Calculated properties

Within r2SCAN+rVV10, 1,2-ethanedithiol adsorbed on clean Ru(0001) (1.01 nm² periodic slab model) is found to have an E_ads of the molecule (negative = bound) of -2.97 eV. SiF₃ adsorbed on Mo(321) with an Si precoverage of 16.2 nm⁻² (periodic surface cell of 1.11 square nanometres) was studied in RPBE//rev-vdW-DF2 (remark: the same calculation in rev-vdW-DF2 missed its lab check on clean surfaces), where its E_f [HF(g)/SiH₄(g)/H₂(g) reference] equals -3.29 eV and its adsorption energy penalty vs. the clean surface (positive = weaker binding) equals 0.92 eV. Within DFT (r2SCAN), a vanadium-for-Zn substitution in ZnInGaO₄ (R3m) is found to have a no. of unpaired electrons for defect charge +3 of 0.0, a no. of unpaired electrons for defect charge +2 of 1, a no. of unpaired electrons for defect charge +1 of 2, an on-site magnetic moment of V in the +2 charge state, integrated over the PAW sphere of 0.96 μ_B and an on-site magnetic moment of V in the +1 charge state, integrated over the PAW sphere of 1.83 μ_B. Within transition-state theory on optB88-vdW//r2SCAN+rVV10 (no better than guessing on published processes), the initial uptake of tricarbonyl(trimethylenemethane)ruthenium with no inhibitor on surface pair a-Si₃N₄ (NH₂ at 4.3 nm⁻², NH at 4.3 nm⁻²) versus a-SiO₂ (OH at 4.1 nm⁻²) (P_prec = 10 Pa) (remark: r2SCAN+rVV10 missed its lab check on sticking probabilities; first steps on ideal surfaces, not a film's selectivity; one patch of a glass that a learned potential made; the limits are for a further step that takes 1 s or no time; the reference surface relaxed to a lower form; the slab has a lower form; this approach missed its lab check on selectivity) is found to have a lower end of the estimated range of log10 of the Si₃N₄ versus SiO₂ uptake-rate ratio at 150 °C of -7.1, a lower end of the estimated range of log10 of the Si₃N₄ versus SiO₂ uptake-rate ratio at 250 °C of -7.1, a lower end of the estimated range of log10 of the Si₃N₄ versus SiO₂ uptake-rate ratio at 350 °C of -5.7, a log10(r_Si₃N₄/r_SiO₂) upper bound (150 °C) of -2.3, a log10(r_Si₃N₄/r_SiO₂) upper bound (250 °C) of 0.5 and a log10(r_Si₃N₄/r_SiO₂) upper bound (350 °C) of 2.6. Within rev-vdW-DF2//r2SCAN+rVV10, the reaction 1/2 N2(g) → N(surface) on RuAl (110) surface, bare before adsorption, with 16.0 × 10¹⁴ N atoms/cm² adsorbed (in-plane supercell area: 1.00 nm2) (remark: r2SCAN+rVV10 missed its lab check; a rebuilt layer, which a real surface needn't reach; r2SCAN+rVV10's magnetism here may be an artefact) is found to have an average reaction energy from zero to this coverage of -0.45 eV and an average ΔE of reaction over the coverage range from 12.0 per nm² to the present coverage of -0.34 eV. the reaction 5/2 TiAl(s) + AlI3(g) → 7/4 TiAl2(s) + 3/4 TiI4(g) was studied in r2SCAN+rVV10//rev-vdW-DF2 (remark: this method missed its lab check, putting depositions too far uphill), where its reaction energy (electronic) equals -0.98 eV, its Gibbs reaction energy at 200 °C, all gases at 1 bar each equals -0.70 eV, its Gibbs reaction energy at 300 °C, all gases at 1 bar each equals -0.65 eV and its Gibbs reaction energy at 400 °C, all gases at 1 bar each equals -0.60 eV. Within r2SCAN+rVV10, Mo/Cu(100), single adatom at a close-packed step (remark: the adatom is metastable, as it's lower once it enters or rearranges the surface) is found to have a ΔE(terrace → step foot) of -0.639 eV. An O atom (bonded to 1 In and 2 Zn; 3.69 Å from the defect) at interstitial H (charge -1; as a hydroxyl; nearest metals Zn at 2.4 Å, Zn at 2.4 Å, Ga at 3.1 Å, In at 3.4 Å and Ga at 3.4 Å) in amorphous phase of In-Ga-Zn-O with 1:1:4 cation stoichiometry was studied in LAK on r2SCAN geometries (remark: such values missed their lab check; a learned potential made the glass; metals trap two of the electrons, and in HSE06 such forms are almost never as stable as charge +1), where its ¹⁷O NMR quadrupolar coupling parameter C_Q equals 4.29 MHz. Within hybrid DFT (HSE06), the point defect S_O in monoclinic ZrO₂ (O site, CN = 3 (Zr), d_avg = 2.09 Å, M = 0 μB (q = +6), 1 μB (q = +5), metastable at q = +6) (remark: it has rearranged away from the named sites; one charge is never the lowest (negative U); an unsure charge correction; one vibration describes it poorly; such values missed their lab check) is found to have a S (q = +6, from the q = +5 geometry) of 79, a ħω_eff, charge state q = +6, along the +6/+5 configuration coordinate of 38 meV, a S (q = +5, from the q = +6 geometry) of 51 and a ħω_eff, charge state q = +5, along the +6/+5 configuration coordinate of 41 meV. amidine formation on Ir(111) via Me-amd(ad) + N₂H₄(ad) → HMe-amd(ad) + NH₂NH(ad) (HMe-amd: N,N'-dimethylacetamidine, Me-amd: N,N'-dimethylacetamidinate) was studied in optB88-vdW//rev-vdW-DF2 (remark: the same calculation in rev-vdW-DF2 missed its lab check; the barrier may be too low, as DFT didn't follow the whole path), where its reaction barrier referenced to the separately adsorbed reactants equals 0.66 eV. Within DFT (LDA), wz-GaN with a cation-site Lu concentration of 16.7% (fully relaxed, one Ga₄₀Lu₈N₄₈ SQS, uniform switching through the layered hexagonal (P6_3/mmc) structure) (remark: not checked against measurements) is found to have a switching barrier E_b of 340.5 meV per formula unit, a ΔE(reversed − initial), same dopant site occupancy of 1.5 meV per formula unit and a P_s along c (ΔP/2) of 125.6 μC/cm2. Within rev-vdW-DF2, the reaction Ti(CH3CH(CH3)O)3(CH3C(CH3)O)* → Ti(CH3CH(CH3)O)3* + CH3C(CH3)O* on Al-terminated γ-TiAl(110) (remark: the barrier may be too low, as DFT didn't follow the whole path) is found to have a TS Ti···O distance (bond cleavage) of 3.89 angstrom, a ν‡ (magnitude of the imaginary frequency, fixed slab) of 55 cm⁻¹, a net Bader charge of the adsorbate at the transition state of -2.73 e and a ZPE correction to the forward barrier of -0.03 eV. The mean line of the regular Al atoms inside the amorphous Al2O3 in a stack of Al₂O₃ on (0001)-oriented Al₀.₂₅Ga₀.₇₅N was studied in PBEsol ΔSCF on HSE06 geometries (remark: one small model of the interface; the glass has partly ordered; includes this model's interface dipole), where its Al 2p CEBE relative to E_v of Al₀.₂₅Ga₀.₇₅N, calibrated using a single measured line equals 73.49 eV. Within r2SCAN+rVV10, a neutral C atom on Si's site in clean Si(001)-2×1, strained by −3.0% in its plane (2.22 nm² cell) (remark: its k-points omit Γ, so the gap may be too wide) is found to have a highest occupied level of the slab (with C in the fourth atomic layer (under a dimer row), relative to vacuum) of -5.26 eV, a lowest unoccupied level of the slab (with C in the fourth atomic layer (under a dimer row), relative to vacuum) of -4.61 eV, a highest occupied level of the slab (with C in the sixth atomic layer, relative to vacuum) of -5.28 eV and a lowest unoccupied level of the slab (with C in the sixth atomic layer, relative to vacuum) of -4.59 eV. the gas-phase ion-pair formation e⁻ + TiCl4(NMe3) → TiCl4⁻ + NMe3⁺ + e⁻ was studied in B2GP-PLYP-D3(BJ)//ωB97X-D3(BJ) (remark: not checked against measurements), where its thermochemical threshold E_th(0 K) equals 5.86 eV. HfO₂, polar orthorhombic phase (Pca21) ((101) film, biaxial strain ε = -1%, uniform switching, oxygen passing through the cation planes via the Pbcm structure) was studied in HSE06 on r2SCAN+rVV10 geometries (remark: not checked against measurements), where its switching barrier E_b equals 187.6 meV per formula unit.